First-principles data

Crystal  Space group  Case  Functional  Result
rhombohedral Ti2V2C3  R3m, no. 160  pressurized to 12 GPa  WC  DOS within ~0.2 eV of E_F 0.459 states/eV per atom
monoclinic TiMnAu6  C2/m, no. 12  -  GGA-PBEsol  DOS within ~0.2 eV of E_F 0.538 states/eV per atom; spin polarisation near the Fermi level -12.63 %; Hill-averaged shear modulus G_H 44.05 GPa; polycrystalline Young's modulus (Hill) 121.5 GPa; max. atomic spin moment m_s 4.107 μB; Poisson's ratio from the Hill-averaged bulk and shear moduli 0.379
cubic Ca6Ga2O  Fm-3m, no. 225  -  HISS  DOS within ~0.2 eV of E_F 0.859 states/eV per atom; elastic stiffness c11 10.38 GPa; elastic stiffness c12 50.17 GPa; elastic stiffness c44 38.64 GPa
B2 CuTi  Pm-3m, no. 221  -  WC  DOS within ~0.2 eV of E_F 0.895 states/eV per atom; mean Fermi velocity ⟨v_F⟩ 2.856 10⁵ m/s; spin polarisation near the Fermi level 1.34 %; max. atomic spin moment m_s 0.564 μB
hexagonal TiCu7  P-6m2, no. 187  -  OFR2  DOS within ~0.2 eV of E_F 0.543 states/eV per atom
tetragonal Ba2NiP2  I4/mmm, no. 139  -  optB88-vdW  DOS within ~0.2 eV of E_F 0.772 states/eV per atom; spin polarisation near the Fermi level -18.97 %; max. atomic spin moment m_s 0.610 μB
orthorhombic TaNi3  -  +2% uniaxial deformation along [100], cell otherwise fixed  mBEEF  DOS within ~0.2 eV of E_F 0.604 states/eV per atom
WFe3Ni4  I4/mmm  at 4 GPa  GGA-PBEsol  DOS within ~0.2 eV of E_F 0.978 states/eV per atom; spin polarisation near the Fermi level -24.81 %; max. atomic spin moment m_s 2.473 μB